Calculated properties

HSE gives Sr2Pd2Ga(100) surface in Immm (film thickness 8.6 Å) (remark: doubtful: it includes the strain energy of another functional's geometry) a surface energy γ of 0.76 J/m2.

PET-OMat-S (machine-learned potential) gives the point defect Nb_{Co} (6-fold site) in Hf4Co7Ge6 in Im-3m (1 out of 14) a substitution energy E_sub of 0.69 eV.

r²SCAN predicts that Fe2Hf3Si4 in C2/m has a min. internuclear distance of 2.222 angstrom.

HISS gives Na2ThF6(10-10) surface in P321 (film thickness 5.2 Å) a VBM depth below vacuum of 9.93 eV.

MACE-MPA-0 (machine-learned potential) predicts that the point defect Pt_{Ta}[0] (8-fold site) in Ta8Pt in I4/mmm (27-atom host supercell, Ta-rich regime) has a formation enthalpy of 0.38 eV.

PBEsol+DMFT gives the point defect Ag_{Mn} (7-fold site) in manganese selenide (MnSe) in Pmm2 (1 out of 12) a maximum PM-phase persistent d-shell moment of 4.754 Bohr magnetons and a highest instantaneous on-site magnetic moment of the d electrons of 4.781 Bohr magnetons.

r2SCAN+SOC gives Au3Sn2Bi2(110) surface in C2/m (film thickness 12.1 Å) a vacuum work function of 4.44 eV.

PET-MAD-S 1.6 (machine-learned potential) gives the point defect In_{Ti}[0] (15-fold site) in Ti3InN in Cmmm (vs. pure elements, 30 atoms/cell) a formation enthalpy of 2.60 eV.